Simulation summary

compound, symmetry, functional, result
RbNaZnO₂, I4mm, PBEsol, conduction-band effective mass 0.52 m₀
Sc2TiMnAu8, I4/mmm, PET-OMat-S (machine-learned potential), G_VRH 45.55 GPa; Hill Young's modulus E_H 122.0 GPa; elastic constant C11 217.9 GPa; elastic constant C12 51.58 GPa; elastic constant C13 94.40 GPa; elastic constant C33 229.9 GPa